DFT results

DFT-r2SCAN predicts that orthorhombic CuLa3 in Imm2 has a ΔH_f of -0.03 eV/atom. DFT-HSE06 predicts that orthorhombic PbCa3H2 in Cmcm (remark: doubtful: it includes the strain energy of another functional's geometry) has a ΔH_f of -0.66 eV/atom. DFT-PBEsol predicts that Y5Ir4Ni in P4/mmm has a ΔH_f of -0.67 eV/atom. DFT-r2SCAN predicts that CuAgZnSiS2Te2 in C2 has a ΔH_f of -0.36 eV/atom. DFT-PBEsol gives monoclinic Ga2Ni4La2Ca in C2/m a ΔH_f of -0.46 eV/atom. MACE-MPA-0 (machine-learned potential) gives orthorhombic BiNi2S in Pmma (remark: doubtful: it includes the strain energy of another functional's geometry) a ΔH_f of -0.23 eV/atom. DFT-r2SCAN gives orthorhombic ZnAg2SiS2Te2 in Fmm2 a ΔH_f of -0.34 eV/atom. PET-OMat-S (machine-learned potential) gives tetragonal RhLaBa2 in P4/nmm a ΔH_f of -0.33 eV/atom. DFT-r2SCAN predicts that MgScTi4Co6 in I4/mmm has a ΔH_f of -0.36 eV/atom. vdW-DF-cx predicts that Sr3PbCu2O6 in C2 (remark: doubtful: it includes the strain energy of another functional's geometry) has a ΔH_f of -2.11 eV/atom. DFT-r2SCAN gives Ta6Ir5Ru3Al2 in I4mm a ΔH_f of -0.66 eV/atom. DFT-r2SCAN predicts that LuSc3C3 in Cc has a ΔH_f of -0.66 eV/atom.